Simulation summary

Within r2SCAN+rVV10, Cu2Ni (space group P-3m1, trigonal) is found to have a formation energy of 0.0 eV/atom.

Within r²SCAN, As substituting for Se (site 4 of 5) in CdHg3Se5Zn (space group Imm2, orthorhombic) (site fraction 1/15) is found to have a substitution energy of 1.7 eV.

An isolated sheet of NbS6Sn2 (space group C2/m, monoclinic) (2L) was studied in r2SCAN+rVV10, where its work function equals 5.8 eV.

Within PBEsol, Zn substituting for Si in wadsleyite (Mg2O4Si) (space group Imma, orthorhombic) (site fraction 1/4) is found to have a computed widest gap near the Fermi level of 4.122 eV and a computed gap between filled and empty levels of 0.000 eV. Experimentally, undoped Mg2O4Si (forsterite, Pnma) has a band gap of 8.7 eV (300 K, normal-incidence specular reflectance).